Calculated properties

Formula, Space group, Case, Theory, Remark, Result, experiment
InAgPdRh, F-43m, -, vdW-DF3-opt2, -, D(E) averaged from about 0.4 eV below to about 0.4 eV above E_F 0.349 states/eV per atom, -
AgPt4Ca, F-43m, "neutral point defect Ag_Pt, 24 atoms per supercell, pure elements as reference", BLYP, doubtful: it includes the strain energy of another functional's geometry, defect formation energy 0.99 eV, -
Cu2ZnSnS4 (CZTS), I-42m, "point defect Ti_Cu, 1 of 8 replaced", r²SCAN+D3(BJ)-ATM, "doubtful: the moment doesn't fit the electron count, so bands are partly filled on this k-mesh", total spin moment per cell 1.638 μB; maximum local spin moment 1.239 μB, -
Cu2PdY3, P4/mmm, -, PET-OMat-S (machine-learned potential), -, wavenumber of the lowest-lying optical phonon at the Brillouin zone centre (negative if imaginary) 64.29 cm^-1, -
VHf2N3, P-3m1, "point defect Ta_V, 1 of 4 replaced", PBEsol, doubtful, D(E) averaged from about 0.4 eV below to about 0.4 eV above E_F 0.447 states/eV per atom, -
Zr3ZnO, Cmcm, -, r2SCAN, -, unit cell dimension a 3.405 angstrom; b lattice parameter 11.23 angstrom; unit-cell edge length c 8.857 angstrom; mass density 6.963 g/cc; average nearest-neighbor distance 2.385 angstrom; mean separation ⟨d⟩ between zirconium and its 2 closest neighbors 2.285 angstrom, -
K2MoO2S2 (potassium dithiomolybdate), C2/c, "(001) slab, 12.3 Å thick layer", HSEsol+SOC, -, E_vac − E_VBM 6.49 eV, -
PdCoTi2, P4/mmm, -, EAM (force field), -, bulk elastic modulus 136 GPa, -
MgY2S4, Cmc21, -, HSEsol, -, theoretical widest band gap in the vicinity of the Fermi level 2.131 eV; theoretical energy gap between occupied and unoccupied states 2.131 eV, MgY2S4 (phase not stated): band gap = 2.38 eV (monoclinic)
Pt7SrBa2B2, C2/m, "neutral point defect B_i, calculated in a cell of 36 atoms", r2SCAN, -, D(E) averaged from about 0.4 eV below to about 0.4 eV above E_F 0.272 states/eV per atom, -
gamma-GaSe, R3m, "Zn substituting for Se (site 2 of 2), 1 in 14", TASK, -, total spin moment per cell 1.996 μB; maximum local spin moment 0.248 μB, -
cubic double perovskite strontium aluminum niobate, -, "point defect Sc_Nb, 1 of 4 replaced", r2SCAN, -, total spin moment per cell 1.997 μB; maximum local spin moment 0.170 μB, -
AuNiSb, F-43m, -, MS-B86bl, doubtful: it includes the strain energy of another functional's geometry, E_form -0.14 eV per atom, -
ZnCu2GeSe3Te, Cm, -, PET-MAD-S 1.6 (machine-learned potential), -, V/N 23.1 A^3/atom, -
NiY5Se4, I4/m, "(110) slab, 12.6 Å thick layer", HSE06, -, electron work function 3.10 eV, -
TaSrF7, P2_1/m, "(010) slab, 10.8 Å thick layer", LDA, -, electron affinity 4.42 eV, -
SnNb2Hf, P2_1/m, "(100) slab, 4.2 Å thick layer", r2SCAN, -, average nearest-neighbor distance 2.821 angstrom; distance between the top and bottom atomic planes of the slab 2.982 angstrom; shortest interatomic distance 2.677 angstrom, -
ordered WS1.5Se0.5, R3m, -, r²SCAN+D3(BJ), -, bulk elastic modulus 60 GPa, -
tetragonal yttrium dicarbide, I4/mmm, "point defect O_C, 1 of 16 replaced", HSE06, -, substitution energy E_sub -2.16 eV, -
CrThS3, Pnma, "(001) slab, 5.8 Å thick layer", PBEsol, not the ground state, γ_surf 0.70 J/m2, -
Mg2RuH4, Cmcm, "Mn substituting for Ru, 1 in 8", PBEsol, -, substitution energy E_sub 1.46 eV, -
Sc3As2Te, P6_3/mmc, "point defect P_Te, 1 of 8 replaced", N12, doubtful: it includes the strain energy of another functional's geometry, substitution energy E_sub 0.14 eV, -
ordered LiNbSe1.5S0.5, P3m1, "(11-20) slab, 8.6 Å thick layer", HISS, -, theoretical energy band gap 0.47 eV, -
Al4NiCo2Ru, C2, "point defect Ir_Ru, 1 of 4 replaced", PBEsol, -, D(E) averaged from about 0.4 eV below to about 0.4 eV above E_F 0.411 states/eV per atom; electron spin polarization in an energy window around E_F -0.67 %; total spin moment per cell 0.120 μB; maximum local spin moment 0.160 μB, -